Relaxed structures from a DFT study of Pb on Zn's site in ZnS (F-43m)

They can include metastable forms and reference structures, such as a clean host or a free molecule. Learned potentials proposed many of the starting structures, and made any amorphous part.

A periodic cell (PbS128Zn127, charge +2), relaxed in HSE06:
256
Lattice="-10.8506 10.8506 10.8506 10.8506 -10.8506 10.8506 10.8506 10.8506 -10.8506" pbc="T T T"
S 9.407 9.408 -9.407
Zn 10.919 8.044 -8.044
Zn 8.044 10.919 -8.044
S 9.479 6.766 -6.766
S 6.766 9.479 -6.766
Zn 5.427 5.427 -5.427
Zn 10.854 5.406 -5.406
Zn 8.134 8.134 -5.398
Zn 5.406 10.854 -5.406
S 4.068 4.068 -4.068
S 9.489 4.063 -4.063
S 14.913 4.073 -4.073
S 6.777 6.777 -4.063
S 12.202 6.78 -4.066
S 4.063 9.489 -4.063
S 9.492 9.492 -4.062
S 6.78 12.202 -4.066
S 4.073 14.913 -4.073
Zn 5.454 2.73 -2.73
Zn 10.851 2.709 -2.709
Zn 16.249 2.716 -2.716
Zn 8.142 5.427 -2.708
Zn 13.559 5.423 -2.707
Zn 2.73 5.454 -2.73
Zn 5.427 8.143 -2.708
Zn 10.852 8.135 -2.701
Zn 2.709 10.851 -2.709
Zn 8.135 10.852 -2.701
Zn 5.423 13.559 -2.708
Zn 2.716 16.249 -2.716
S 4.085 1.357 -1.357
S 9.495 1.355 -1.355
S 14.912 1.358 -1.358
S 1.357 4.085 -1.357
S 6.784 4.07 -1.351
S 12.204 4.069 -1.356
S 4.07 6.784 -1.351
S 9.493 6.781 -1.354
S 1.355 9.495 -1.355
S 6.781 9.494 -1.354
S 4.069 12.204 -1.356
S 1.358 14.913 -1.358
Zn 2.805 2.805 -0.068
Pb 0 -0.001 0
Zn 5.463 0 0
Zn 10.85 0 0
Zn 16.237 0 0
Zn 8.149 2.715 -0.001
Zn 13.551 2.715 0.002
Zn 5.444 5.444 -0.003
Zn 10.85 5.425 0
Zn 0 5.463 0
Zn 2.715 8.149 -0.001
Zn 8.14 8.141 0
Zn -0.001 10.85 0
Zn 5.425 10.85 0
Zn 2.715 13.552 0.002
Zn 0 16.237 0
S 4.085 -1.357 1.357
S 9.495 -1.356 1.356
S 14.912 -1.358 1.359
S 1.442 1.442 1.443
S 6.788 1.358 1.359
S 12.206 1.355 1.356
S 17.615 1.357 1.357
S -1.358 4.085 1.357
S 4.084 4.084 1.371
S 9.496 4.069 1.357
S 14.917 4.07 1.352
S 1.358 6.788 1.358
S 6.787 6.787 1.361
S 12.207 6.781 1.354
S -1.356 9.495 1.356
S 4.069 9.496 1.357
S 9.495 9.495 1.356
S 1.355 12.206 1.356
S 6.781 12.207 1.354
S -1.359 14.913 1.359
S 4.07 14.917 1.352
S 1.357 17.615 1.357
Zn 5.454 -2.731 2.731
Zn 10.851 -2.71 2.71
Zn 16.249 -2.717 2.717
Zn 8.149 -0.002 2.716
Zn 13.551 0.001 2.716
Zn 5.451 2.716 2.717
Zn 10.849 2.709 2.71
Zn 16.247 2.73 2.731
Zn 8.141 5.423 2.708
Zn 13.558 5.427 2.709
Zn -2.731 5.454 2.731
Zn 2.716 5.452 2.717
Zn -0.002 8.149 2.716
Zn 5.423 8.142 2.708
Zn 10.849 8.135 2.701
Zn 2.709 10.85 2.71
Zn 8.135 10.849 2.701
Zn -2.71 10.851 2.71
Zn 0.001 13.552 2.716
Zn 5.426 13.558 2.709
Zn -2.717 16.249 2.717
Zn 2.73 16.247 2.731
Zn 2.805 -0.069 2.806
Zn -0.069 2.806 2.806
S 4.068 -4.068 4.068
S 9.489 -4.064 4.064
S 14.913 -4.073 4.073
S 1.357 -1.357 4.086
S 6.784 -1.352 4.071
S 12.204 -1.357 4.07
S -1.358 1.357 4.086
S 4.084 1.371 4.084
S 9.496 1.357 4.07
S 14.917 1.351 4.071
S -4.068 4.068 4.068
S 1.371 4.084 4.084
S 6.787 4.073 4.073
S 12.211 4.063 4.064
S -1.352 6.784 4.071
S 4.073 6.787 4.073
S 9.499 6.78 4.067
S -4.064 9.489 4.064
S 1.356 9.496 4.07
S 6.78 9.499 4.067
S -1.357 12.204 4.07
S 4.063 12.212 4.064
S -4.074 14.914 4.073
S 1.351 14.917 4.071
Zn 5.427 -5.428 5.428
Zn 10.854 -5.406 5.406
Zn 8.142 -2.709 5.427
Zn 13.559 -2.708 5.424
Zn 5.444 -0.004 5.445
Zn 10.85 0 5.426
Zn 8.141 2.708 5.424
Zn 13.558 2.708 5.427
Zn -5.428 5.427 5.428
Zn -0.004 5.444 5.445
Zn 5.423 5.423 5.424
Zn 10.847 5.406 5.406
Zn -2.709 8.143 5.427
Zn 2.707 8.142 5.424
Zn 8.12 8.12 5.397
Zn 5.406 10.847 5.406
Zn -5.407 10.854 5.406
Zn 0 10.85 5.426
Zn -2.708 13.559 5.424
Zn 2.708 13.558 5.427
Zn 2.73 -2.731 5.455
Zn 0 0 5.464
Zn -2.731 2.73 5.455
Zn 2.716 2.716 5.452
S 9.479 -6.767 6.767
S 6.777 -4.063 6.778
S 12.202 -4.067 6.78
S 4.07 -1.352 6.785
S 9.493 -1.354 6.782
S 1.358 1.358 6.789
S 6.787 1.361 6.787
S 12.207 1.354 6.782
S -1.352 4.07 6.785
S 4.073 4.073 6.788
S 9.499 4.066 6.78
S -4.064 6.777 6.778
S 1.361 6.787 6.787
S 6.782 6.782 6.783
S 12.221 6.766 6.767
S -6.767 9.479 6.767
S -1.355 9.494 6.782
S 4.066 9.499 6.78
S 9.493 9.493 6.765
S -4.067 12.202 6.78
S 1.354 12.207 6.782
S 6.766 12.222 6.767
Zn 10.919 -8.045 8.045
Zn 10.782 8.044 8.045
Zn 8.044 10.782 8.045
Zn -8.045 10.919 8.045
Zn 8.134 -5.399 8.135
Zn 5.427 -2.709 8.143
Zn 10.852 -2.701 8.136
Zn 2.715 -0.002 8.15
Zn 8.14 -0.001 8.141
Zn -0.002 2.715 8.15
Zn 5.423 2.708 8.142
Zn 10.849 2.701 8.136
Zn -2.709 5.427 8.143
Zn 2.707 5.423 8.142
Zn 8.12 5.396 8.121
Zn -5.399 8.134 8.134
Zn -0.001 8.141 8.141
Zn 5.396 8.12 8.121
Zn 2.701 10.849 8.136
Zn -2.702 10.852 8.136
S 9.407 -9.408 9.408
S -9.408 9.407 9.408
S 6.766 -6.767 9.48
S 4.063 -4.064 9.49
S 9.492 -4.063 9.493
S 1.355 -1.356 9.495
S 6.781 -1.354 9.494
S -1.356 1.355 9.495
S 4.069 1.357 9.497
S 9.495 1.355 9.496
S -4.064 4.063 9.49
S 1.356 4.069 9.497
S 6.779 4.066 9.499
S -6.767 6.766 9.48
S -1.355 6.781 9.494
S 4.066 6.78 9.499
S 9.493 6.765 9.494
S -4.063 9.492 9.493
S 1.355 9.495 9.496
S 6.764 9.493 9.494
Zn 8.135 2.701 10.85
Zn 5.406 5.406 10.847
Zn 8.045 8.045 10.783
Zn 2.701 8.135 10.85
Zn 8.044 -8.045 10.92
Zn 5.406 -5.406 10.855
Zn 2.709 -2.71 10.852
Zn 8.135 -2.701 10.852
Zn 0 0 10.851
Zn 5.425 0 10.851
Zn -2.71 2.71 10.852
Zn 2.709 2.709 10.85
Zn -5.407 5.406 10.854
Zn -0.001 5.425 10.851
Zn -8.045 8.044 10.92
Zn -2.702 8.135 10.852
S 6.78 -4.067 12.203
S 4.069 -1.357 12.205
S 1.355 1.355 12.207
S 6.781 1.354 12.208
S -1.357 4.069 12.205
S 4.063 4.063 12.212
S -4.067 6.78 12.203
S 1.353 6.781 12.208
S 6.766 6.766 12.222
Zn 5.423 -2.708 13.56
Zn 2.715 0.001 13.552
Zn 0.001 2.715 13.552
Zn 5.426 2.708 13.559
Zn -2.708 5.423 13.56
Zn 2.708 5.427 13.559
S 4.073 -4.073 14.914
S 1.358 -1.358 14.913
S -1.359 1.358 14.913
S 4.07 1.351 14.917
S -4.074 4.073 14.914
S 1.351 4.07 14.917
Zn 2.716 -2.717 16.25
Zn 0 0 16.238
Zn -2.717 2.716 16.25
Zn 2.73 2.73 16.247
S 1.357 1.357 17.616

A periodic cell (PbS128Zn127, charge +1, net moment 1 μB), relaxed in HSE06:
256
Lattice="-10.8506 10.8506 10.8506 10.8506 -10.8506 10.8506 10.8506 10.8506 -10.8506" pbc="T T T"
S 9.493 9.495 -9.495
Zn 10.851 8.141 -8.142
S 6.782 9.493 -6.782
S 9.494 12.204 -6.784
Zn 8.145 8.13 -5.446
S 14.922 4.069 -4.067
S 6.797 6.745 -4.106
S 12.216 6.775 -4.076
S 9.53 9.479 -4.105
S 6.783 12.209 -4.075
Zn 5.396 8.055 -2.795
Zn 8.22 10.879 -2.795
Zn 5.454 13.645 -2.795
Zn 10.851 2.708 -2.709
Zn 16.275 2.713 -2.708
Zn 8.145 5.404 -2.72
Zn 13.567 5.424 -2.709
Zn 10.871 8.13 -2.72
S 6.945 9.33 -1.52
S 3.905 12.37 -1.52
S 4.072 1.358 -1.353
S 9.493 1.356 -1.355
S 20.344 1.355 -1.356
S 1.355 4.067 -1.353
S 6.782 4.068 -1.358
S 12.219 4.056 -1.359
S 17.631 4.068 -1.356
S 9.53 6.745 -1.372
S 4.067 6.775 -1.358
Zn -0.001 0 0
Zn 5.425 0 0
Zn 10.85 0 0
Zn 16.275 0 0
Zn 2.711 2.708 0
Zn 8.138 2.708 0
Zn 13.571 2.705 0.002
Zn 18.98 2.705 -0.002
Zn 5.425 5.409 0
Zn 10.876 5.399 0.005
Zn 2.63 8.056 -0.029
Zn 8.22 8.055 0.029
Pb 5.425 10.851 0
Zn 2.63 13.646 0.029
S 9.493 -1.356 1.355
S 14.922 -1.353 1.358
S 1.356 1.356 1.355
S 6.778 1.358 1.353
S 12.207 1.355 1.356
S 17.629 1.353 1.358
S 4.067 4.068 1.358
S 9.494 4.067 1.354
S 14.92 4.068 1.356
S 1.319 6.745 1.372
S 6.783 6.775 1.358
S 12.209 6.781 1.354
S -1.358 9.493 1.358
S 9.5 9.492 1.358
S 1.349 12.209 1.358
S 4.067 14.926 1.358
S 1.355 17.634 1.354
S 3.905 9.331 1.52
S 6.945 12.371 1.52
Zn 5.425 -2.709 2.713
Zn 10.851 -2.709 2.709
Zn 2.72 0.002 2.705
Zn 8.13 -0.002 2.705
Zn 13.562 0 2.709
Zn 18.989 0 2.709
Zn -0.002 2.708 2.709
Zn 5.425 2.708 2.713
Zn 10.849 2.709 2.709
Zn 16.275 2.713 2.709
Zn 2.705 5.404 2.72
Zn 8.146 5.41 2.722
Zn 13.566 5.426 2.709
Zn -0.022 8.13 2.72
Zn 10.866 8.129 2.722
Zn -0.016 13.572 2.722
Zn 2.703 16.291 2.722
Zn 5.454 8.056 2.795
Zn 8.22 10.822 2.795
Zn 2.63 10.879 2.795
Zn 5.396 13.646 2.795
S 4.071 -4.067 4.07
S 9.501 -4.059 4.076
S 1.369 -1.36 4.056
S 6.78 -1.356 4.068
S 12.206 -1.354 4.067
S 4.07 1.356 4.068
S 9.481 1.359 4.056
S 14.918 1.357 4.069
S 1.349 4.059 4.076
S 6.778 4.067 4.07
S 12.2 4.076 4.059
S 17.629 4.069 4.067
S 4.053 6.745 4.106
S -1.367 6.775 4.076
S 9.491 6.784 4.067
S -4.07 9.495 4.068
S 1.319 9.479 4.106
S 6.783 9.492 4.076
S -1.359 12.204 4.07
S 4.067 12.209 4.076
S 1.358 14.917 4.067
S -1.35 17.625 4.059
Zn 10.852 -5.424 5.427
Zn 2.716 -2.709 5.424
Zn 8.134 -2.709 5.427
Zn 13.554 -2.722 5.41
Zn 0.025 0.004 5.4
Zn 5.425 0 5.425
Zn 10.824 -0.004 5.4
Zn 16.275 0 5.409
Zn -2.704 2.721 5.41
Zn 2.716 2.708 5.427
Zn 8.133 2.709 5.424
Zn 13.555 2.72 5.404
Zn -0.002 5.424 5.427
Zn 10.849 5.427 5.424
Zn -2.717 8.141 5.427
Zn 2.705 8.13 5.446
Zn 8.146 8.129 5.441
Zn -5.426 10.85 5.425
Zn 5.425 10.851 5.442
Zn -2.717 13.559 5.424
Zn 2.703 13.572 5.441
Zn 0.001 16.274 5.424
Zn 5.42 -5.4 5.451
Zn 5.429 5.399 5.451
Zn -0.026 10.855 5.451
S 12.17 1.372 6.745
S 14.903 4.105 6.745
S 9.501 -6.775 6.792
S 6.784 -4.056 6.795
S 12.209 -4.067 6.784
S 4.069 -1.355 6.782
S 9.492 -1.354 6.781
S 14.917 -1.358 6.775
S 1.358 1.353 6.781
S 6.781 1.355 6.782
S -1.359 4.066 6.784
S 4.065 4.056 6.795
S 9.484 4.076 6.775
S -4.072 6.784 6.781
S 1.349 6.775 6.792
S 6.778 6.781 6.784
S 12.2 6.791 6.775
S -6.781 9.494 6.782
S -1.37 9.491 6.795
S 4.067 9.493 6.782
S 9.494 9.497 6.784
S -4.071 12.206 6.782
S 1.355 12.204 6.784
S 6.782 12.208 6.782
S -6.779 14.917 6.781
S -1.35 14.91 6.775
Zn 10.851 -8.142 8.142
Zn 8.134 -5.424 8.142
Zn 13.554 -5.441 8.129
Zn 5.423 -2.705 8.146
Zn 10.834 -2.722 8.129
Zn 2.716 0 8.138
Zn 8.133 0 8.138
Zn 13.48 -0.029 8.056
Zn 0.015 2.721 8.129
Zn 5.427 2.705 8.146
Zn 10.829 2.72 8.13
Zn -2.704 5.441 8.129
Zn 2.716 5.424 8.142
Zn 8.133 5.426 8.142
Zn 13.555 5.446 8.131
Zn -5.426 8.142 8.138
Zn -0.002 8.141 8.142
Zn 5.425 8.137 8.142
Zn 10.849 8.142 8.142
Zn -8.131 10.848 8.146
Zn -2.721 10.853 8.146
Zn 2.712 10.851 8.142
Zn 8.138 10.85 8.142
Zn -5.426 13.559 8.138
S 4.069 -4.068 9.496
S 9.492 -4.07 9.497
S 1.356 -1.358 9.493
S 6.783 -1.353 9.498
S 12.2 -1.358 9.493
S -1.351 1.358 9.493
S 4.067 1.353 9.498
S 9.493 1.358 9.493
S -4.068 4.075 9.493
S 1.358 4.069 9.497
S 6.781 4.068 9.496
S 12.17 4.106 9.479
S -6.784 6.782 9.493
S -1.356 6.784 9.497
S 4.07 6.782 9.495
S 9.481 6.794 9.491
S -9.494 9.495 9.496
S -4.073 9.492 9.498
S 1.356 9.495 9.495
S 6.778 9.497 9.493
S 4.072 12.204 9.493
Zn 10.824 -5.451 10.846
Zn -2.631 2.795 10.822
Zn 0.025 5.451 10.846
Zn 2.72 8.146 10.849
Zn 5.425 -5.426 10.851
Zn 2.716 -2.713 10.851
Zn 8.133 -2.713 10.851
Zn 0.016 0 10.851
Zn 5.425 0 10.851
Zn 10.833 0 10.851
Zn 2.716 2.713 10.851
Zn 8.133 2.713 10.851
Zn -5.426 5.442 10.851
Zn 5.425 5.425 10.851
Zn 10.824 5.451 10.855
Zn -8.139 8.142 10.851
Zn -2.713 8.142 10.851
Zn 8.13 8.146 10.853
S 9.481 -6.795 12.21
S 6.781 -4.068 12.206
S 4.067 -1.353 12.204
S 1.356 1.357 12.208
S 6.783 1.353 12.204
S -1.32 4.106 12.223
S 4.069 4.068 12.206
S 9.492 4.069 12.204
S -4.068 6.782 12.208
S 1.369 6.794 12.21
S 6.78 6.782 12.207
S -6.779 9.492 12.204
Zn 8.133 -5.427 13.56
Zn 5.427 -2.705 13.556
Zn 2.716 0 13.564
Zn 8.133 0 13.564
Zn 0.02 2.72 13.571
Zn 5.423 2.705 13.556
Zn -2.706 5.446 13.571
Zn 2.716 5.426 13.56
Zn 8.134 5.424 13.559
Zn 5.425 8.137 13.559
S 4.065 -4.056 14.907
S 1.358 -1.354 14.92
S 4.069 1.355 14.919
S 1.366 4.076 14.927
S 6.784 4.056 14.907
S 4.071 6.781 14.918
S -1.32 1.372 14.957
S -4.054 4.106 14.957
Zn 5.429 -5.4 16.25
Zn 2.716 -2.709 16.275
Zn 0.025 -0.005 16.302
Zn -2.706 2.72 16.297
Zn 2.716 2.709 16.277
Zn 5.42 5.399 16.25
S 1.369 1.359 17.645

A periodic cell (PbS128Zn127), relaxed in HSE06:
256
Lattice="-10.8506 10.8506 10.8506 10.8506 -10.8506 10.8506 10.8506 10.8506 -10.8506" pbc="T T T"
S 9.266 9.266 -9.267
Zn 10.848 8.062 -8.062
Zn 8.061 10.848 -8.062
S 9.479 6.723 -6.723
S 6.723 9.479 -6.723
Zn 5.421 5.422 -5.422
Zn 10.856 5.391 -5.391
Zn 8.128 8.128 -5.412
Zn 5.391 10.856 -5.391
S 4.066 4.066 -4.066
S 14.906 4.078 -4.078
S 6.773 6.773 -4.056
S 12.206 6.781 -4.066
S 9.493 9.493 -4.074
S 6.781 12.206 -4.067
S 4.078 14.907 -4.078
S 9.493 4.048 -4.048
S 4.048 9.493 -4.048
Zn 5.43 2.715 -2.715
Zn 10.854 2.699 -2.7
Zn 16.262 2.723 -2.723
Zn 2.715 5.431 -2.715
Zn 8.141 5.423 -2.709
Zn 13.559 5.428 -2.71
Zn 5.422 8.141 -2.709
Zn 10.849 8.139 -2.716
Zn 8.139 10.85 -2.716
Zn 2.699 10.854 -2.7
Zn 5.428 13.56 -2.71
Zn 2.723 16.263 -2.723
S 4.068 1.36 -1.36
S 9.49 1.351 -1.351
S 14.924 1.357 -1.358
S 1.36 4.069 -1.36
S 6.784 4.07 -1.356
S 12.208 4.067 -1.354
S 4.07 6.785 -1.356
S 9.497 6.783 -1.358
S 1.351 9.49 -1.351
S 6.783 9.497 -1.358
S 4.067 12.208 -1.354
S 1.357 14.925 -1.358
Pb 0.002 0.001 -0.001
Zn 5.423 0 0
Zn 10.85 0 0
Zn 16.278 0 0
Zn 8.135 2.711 0.001
Zn 13.566 2.712 -0.001
Zn 2.79 2.79 0.003
Zn 0 5.423 0
Zn 10.85 5.425 0
Zn 5.46 5.46 -0.006
Zn 2.711 8.135 0.001
Zn 8.151 8.151 -0.004
Zn 0 10.851 0
Zn 5.425 10.851 0
Zn 2.711 13.566 -0.001
Zn 0 16.279 0
S 4.068 -1.36 1.36
S 9.49 -1.351 1.35
S 14.924 -1.357 1.357
S 6.777 1.357 1.357
S 12.211 1.351 1.35
S 17.632 1.36 1.36
S -1.36 4.069 1.36
S 4.128 4.129 1.372
S 9.493 4.067 1.353
S 14.917 4.07 1.356
S 1.357 6.777 1.357
S 6.803 6.803 1.357
S 12.204 6.783 1.357
S -1.351 9.49 1.35
S 4.067 9.493 1.353
S 9.5 9.5 1.36
S 1.351 12.211 1.35
S 6.783 12.204 1.357
S -1.358 14.925 1.357
S 4.07 14.917 1.356
S 1.36 17.633 1.359
S 1.586 1.587 1.587
Zn 5.431 -2.715 2.715
Zn 10.854 -2.699 2.699
Zn 16.262 -2.723 2.723
Zn 8.135 0.001 2.711
Zn 13.566 -0.001 2.711
Zn 5.439 2.723 2.723
Zn 10.847 2.699 2.699
Zn 16.27 2.715 2.715
Zn -2.715 5.431 2.715
Zn 2.723 5.439 2.723
Zn 8.142 5.428 2.709
Zn 13.56 5.423 2.709
Zn 0.001 8.135 2.711
Zn 5.428 8.142 2.709
Zn 10.852 8.139 2.716
Zn 2.699 10.847 2.699
Zn -2.699 10.854 2.699
Zn 8.139 10.852 2.716
Zn -0.001 13.567 2.711
Zn 5.422 13.56 2.709
Zn -2.723 16.263 2.723
Zn 2.715 16.271 2.715
Zn 2.79 0.003 2.79
Zn 0.003 2.79 2.79
S 9.493 -4.048 4.047
S 12.208 4.048 4.047
S -4.048 9.493 4.047
S 4.047 12.208 4.047
S 4.066 -4.066 4.066
S 14.907 -4.078 4.077
S 1.36 -1.36 4.068
S 6.784 -1.356 4.07
S 12.208 -1.353 4.067
S -1.36 1.36 4.068
S 4.128 1.372 4.128
S 9.493 1.353 4.067
S 14.917 1.356 4.069
S -4.066 4.066 4.066
S 1.372 4.129 4.128
S 6.795 4.078 4.078
S -1.356 6.784 4.07
S 4.078 6.795 4.078
S 9.495 6.781 4.066
S 1.353 9.493 4.067
S 6.781 9.495 4.066
S -1.354 12.208 4.067
S -4.078 14.907 4.077
S 1.356 14.917 4.069
Zn 5.421 -5.421 5.421
Zn 10.856 -5.391 5.391
Zn 2.715 -2.715 5.43
Zn 8.141 -2.709 5.422
Zn 13.559 -2.71 5.428
Zn 0 0 5.423
Zn 10.85 0 5.425
Zn -2.715 2.715 5.43
Zn 2.723 2.723 5.438
Zn 8.142 2.71 5.428
Zn 13.56 2.709 5.422
Zn -5.422 5.421 5.421
Zn 5.429 5.429 5.429
Zn 10.845 5.391 5.391
Zn -2.709 8.141 5.422
Zn 2.709 8.142 5.428
Zn 8.136 8.136 5.42
Zn 5.391 10.845 5.391
Zn -5.391 10.856 5.391
Zn 0 10.851 5.425
Zn -2.71 13.56 5.428
Zn 2.709 13.56 5.422
Zn 5.46 -0.005 5.46
Zn -0.006 5.46 5.46
S 9.479 -6.722 6.722
S 12.222 6.722 6.722
S -6.722 9.479 6.722
S 6.722 12.223 6.722
S 6.773 -4.056 6.773
S 12.206 -4.066 6.781
S 4.07 -1.356 6.784
S 9.497 -1.358 6.783
S 1.357 1.357 6.777
S 6.803 1.358 6.803
S 12.204 1.358 6.783
S -1.356 4.07 6.784
S 4.078 4.078 6.795
S 9.495 4.066 6.781
S -4.056 6.773 6.773
S 1.357 6.803 6.803
S 6.784 6.785 6.784
S -1.358 9.497 6.783
S 4.066 9.495 6.781
S 9.491 9.491 6.782
S -4.066 12.207 6.781
S 1.357 12.204 6.783
Zn 10.847 -8.061 8.061
Zn 8.127 -5.412 8.127
Zn 5.422 -2.709 8.141
Zn 10.849 -2.716 8.139
Zn 2.711 0.001 8.135
Zn 0.001 2.711 8.135
Zn 5.428 2.71 8.142
Zn 10.852 2.716 8.139
Zn -2.709 5.423 8.141
Zn 2.709 5.428 8.142
Zn 8.136 5.42 8.136
Zn -5.412 8.128 8.127
Zn 5.42 8.136 8.136
Zn 10.853 8.061 8.06
Zn -8.061 10.848 8.061
Zn -2.716 10.85 8.139
Zn 2.716 10.852 8.139
Zn 8.06 10.854 8.061
Zn 8.151 -0.004 8.151
Zn -0.004 8.151 8.151
S 9.264 -9.265 9.265
S -9.265 9.264 9.264
S 6.722 -6.722 9.479
S 9.493 -4.074 9.493
S 4.047 -4.048 9.493
S 1.351 -1.351 9.49
S 6.783 -1.358 9.497
S -1.351 1.351 9.49
S 4.067 1.353 9.493
S 9.5 1.361 9.5
S -4.048 4.048 9.493
S 1.353 4.067 9.493
S 6.781 4.066 9.495
S -6.722 6.722 9.479
S -1.358 6.784 9.497
S 4.066 6.781 9.495
S 9.491 6.782 9.491
S -4.074 9.493 9.493
S 1.36 9.5 9.5
S 6.782 9.491 9.491
Zn 8.061 -8.061 10.848
Zn 8.139 -2.716 10.849
Zn 2.699 2.699 10.847
Zn 5.391 5.391 10.845
Zn -8.061 8.061 10.847
Zn -2.716 8.139 10.849
Zn 5.391 -5.391 10.856
Zn 2.699 -2.699 10.854
Zn 0 0 10.85
Zn 5.425 0 10.85
Zn -2.699 2.699 10.854
Zn 8.139 2.716 10.852
Zn -5.391 5.391 10.856
Zn 0 5.425 10.85
Zn 2.716 8.139 10.851
Zn 8.061 8.061 10.853
S 6.781 -4.066 12.206
S 4.067 -1.353 12.208
S 1.351 1.351 12.211
S 6.783 1.358 12.204
S 4.048 4.048 12.208
S -1.354 4.067 12.208
S 6.723 6.723 12.222
S -4.066 6.781 12.206
S 1.357 6.783 12.204
Zn 5.428 -2.71 13.559
Zn 2.711 -0.001 13.566
Zn -0.001 2.712 13.566
Zn 5.422 2.709 13.56
Zn -2.71 5.428 13.559
Zn 2.709 5.423 13.56
S 4.078 -4.078 14.906
S 1.357 -1.357 14.924
S -1.358 1.357 14.924
S 4.07 1.356 14.917
S -4.078 4.078 14.906
S 1.356 4.07 14.917
Zn 2.723 -2.723 16.262
Zn 0 0 16.278
Zn -2.723 2.723 16.262
Zn 2.715 2.715 16.27
S 1.36 1.36 17.633
